First-principles data

compound & space group & case & functional & remark & result \\
\hline
CuSiO₃ (copper metasilicate) & Pmma & -2.4% biaxial strain in (001), no Poisson relaxation & mBEEF & not the ground state & magnetic moment 0.20 μB per atom \\
AlSbSe & Cm & - & DFT-HSE06 & - & calculated smallest direct gap 2.260 eV \\
Ga₂Al₂NAs₃ & P4̄m2 & +1.5% isotropic strain within the (001) plane & DFT-PBEsol & - & median energy of the optical transitions 4.099 eV; energy relative to the unstrained cell 3.382 meV/atom; mean in-plane stress, positive in tension 1.845 GPa \\
Lu3Cu3SeS5 & P31m & - & r2SCAN+D3(BJ) & doubtful: it includes the strain energy of another functional's geometry & formation energy -1.58 eV per atom \\
Na₂SiMoN₄ & I4̄ & +3% isotropic strain within the (001) plane & HISS & - & calculated band gap 4.01 eV \\
ordered Mg₀.₆₂₅Zn₀.₃₇₅ & Cmmm & - & DFT-r2SCAN & - & calculated band gap 0.00 eV \\
Mn₃Ni₅ & Cmmm & - & MEAM (force field) & doubtful: it relaxed to a cell whose proportions differ from the given one's by over 8% & bulk modulus 167 GPa \\
Mg₄CeNdSi₄ & I4/mmm & - & DFT-PBEsol & - & magnetic moment 0.40 μB per atom \\
Ge₂S₃ & R3̄ & - & DFT-HSE06 & doubtful: it includes the strain energy of another functional's geometry & formation energy -0.07 eV per atom \\
HfPd₃Si₄ & Pm & - & DFT-r2SCAN & - & density of states within about 0.2 eV of the Fermi level 0.310 states/eV per atom \\
BiTaO₄ (bismuth tantalate) & I4₁/amd & - & HSE06+BSE & - & refractive index at 589 nm with excitons 2.313 \\
ZnTiBr₆ & Fm3̄m & - & vdW-DF & - & bulk modulus 28 GPa \\